Ag2HgSiS4 [I-42m], point defect V_Hg
functional: r²SCAN with HSE06 band edges
ZPL of the conduction-band-to-defect transition (initial charge state 0): 1.03 eV
Franck–Condon relaxation energy on electron trapping by the 0 charge state: 1.98 eV
avg. phonon energy (e⁻ capture at q = 0): 12 meV
S (Huang–Rhys, lower bound) for e⁻ capture at q = 0: 164.2
classical nonradiative multiphonon (NMP) barrier for electron capture in charge state 0: 0.11 eV

m-HfO2, La_Hf-Y_Hf pair
functional: HSE06 hybrid DFT
E_b for E_F = E_v + E_g/2 (positive means attraction): -0.15 eV
E_b for n-type limit, E_F = E_c (positive means attraction): -0.15 eV